Calculated properties

CaIn2N2 in P63/mmc by r2SCAN -> smallest principal effective mass of holes 0.17 m₀, maximum eigenvalue of the hole effective-mass tensor 3.05 m₀, DOS effective mass m_d* for holes 1.96 m₀, splitting between the top two valence bands at the VBM 0.57 eV, smallest energy separation to the next band among states near the valence band maximum 0.43 eV, energy separation between the VBM and the opposite-spin valence band edge 0.00 eV
Mg2CdAs2 in P3m1 by a calculation of effective masses (r2SCAN on HSE06's structure, without spin-orbit coupling) -> smallest principal effective mass of holes 0.16 m₀, maximum eigenvalue of the hole effective-mass tensor 1.22 m₀, splitting between the top two valence bands at the VBM 0.19 eV, closest approach in energy of the next band to the lowest conduction band in the vicinity of the CBM 0.88 eV, smallest energy separation to the next band among states near the valence band maximum 0.09 eV, mean m* of the heavier charge carrier (r²SCAN) 0.39 m₀
monoclinic YInSb2O8 in P2/c by a calculation of effective masses (r2SCAN on HSE06's structure, without spin-orbit coupling) -> smallest principal effective mass of holes 4.14 m₀, maximum eigenvalue of the hole effective-mass tensor 6.76 m₀, splitting between the top two valence bands at the VBM 0.04 eV, closest approach in energy of the next band to the lowest conduction band in the vicinity of the CBM 1.80 eV, smallest energy separation to the next band among states near the valence band maximum 0.00 eV, abs(E_c↑ − E_c↓) 0.00 eV
orthorhombic CsCu2I3 in Cmcm by a calculation of effective masses (r2SCAN on HSE06's structure, without spin-orbit coupling) -> smallest principal effective mass of holes 4.70 m₀, maximum eigenvalue of the hole effective-mass tensor 15.56 m₀, splitting between the top two valence bands at the VBM 0.08 eV, closest approach in energy of the next band to the lowest conduction band in the vicinity of the CBM 0.62 eV, smallest energy separation to the next band among states near the valence band maximum 0.01 eV, mean m* of the heavier charge carrier (r²SCAN) 7.96 m₀
monoclinic HfTiSeS5 in Pm by r2SCAN+rVV10 -> smallest principal effective mass of holes 0.77 m₀, DOS effective mass m_d* for holes 4.39 m₀, splitting between the top two valence bands at the VBM 0.14 eV, smallest energy separation to the next band among states near the valence band maximum 0.11 eV, energy separation between the VBM and the opposite-spin valence band edge 0.00 eV
orthorhombic NaLi2AgSe2 in Ibam by a calculation of effective masses (r2SCAN on HSE06's structure, without spin-orbit coupling) -> smallest principal effective mass of holes 0.76 m₀, maximum eigenvalue of the hole effective-mass tensor 1.08 m₀, splitting between the top two valence bands at the VBM 0.14 eV, closest approach in energy of the next band to the lowest conduction band in the vicinity of the CBM 0.39 eV, smallest energy separation to the next band among states near the valence band maximum 0.09 eV
orthorhombic SnGeO4 in Cmmm by a calculation of effective masses (r2SCAN on HSE06's structure, without spin-orbit coupling) -> smallest principal effective mass of holes 1.33 m₀, maximum eigenvalue of the hole effective-mass tensor 1.85 m₀, splitting between the top two valence bands at the VBM 0.79 eV, min[E_CB2(k) − E_CB1(k)] for k near the CBM (r2SCAN) 4.54 eV, smallest energy separation to the next band among states near the valence band maximum 0.62 eV
orthorhombic Rb2NaInO3 in Cmme by a calculation of effective masses (r2SCAN on HSE06's structure, without spin-orbit coupling) -> smallest principal effective mass of holes 3.38 m₀, maximum eigenvalue of the hole effective-mass tensor 6.17 m₀, splitting between the top two valence bands at the VBM 0.12 eV, closest approach in energy of the next band to the lowest conduction band in the vicinity of the CBM 2.62 eV, smallest energy separation to the next band among states near the valence band maximum 0.00 eV
Ge2Te3I4 in R-3m by r2SCAN+D4 -> smallest principal effective mass of holes 0.59 m₀, splitting between the top two valence bands at the VBM 0.61 eV, average in-plane m_e* 0.16 m₀
monoclinic NbO2I in P21/m by a calculation of effective masses (r2SCAN on HSE06+D3's structure, without spin-orbit coupling) -> smallest principal effective mass of holes 0.44 m₀, maximum eigenvalue of the hole effective-mass tensor 1.84 m₀, splitting between the top two valence bands at the VBM 0.36 eV, closest approach in energy of the next band to the lowest conduction band in the vicinity of the CBM 0.11 eV, smallest energy separation to the next band among states near the valence band maximum 0.01 eV
monoclinic HgIn2Se4 in P21/m by a calculation of effective masses (r2SCAN on HSE06+D3's structure, without spin-orbit coupling) -> smallest principal effective mass of holes 0.18 m₀, maximum eigenvalue of the hole effective-mass tensor 12.58 m₀, splitting between the top two valence bands at the VBM 0.28 eV, closest approach in energy of the next band to the lowest conduction band in the vicinity of the CBM 0.74 eV, smallest energy separation to the next band among states near the valence band maximum 0.18 eV
TlAlO2 in R32 by a calculation of effective masses (r2SCAN on HSE06's structure, without spin-orbit coupling) -> smallest principal effective mass of holes 1.09 m₀, maximum eigenvalue of the hole effective-mass tensor 1.65 m₀, splitting between the top two valence bands at the VBM 0.94 eV, closest approach in energy of the next band to the lowest conduction band in the vicinity of the CBM 1.27 eV, smallest energy separation to the next band among states near the valence band maximum 0.78 eV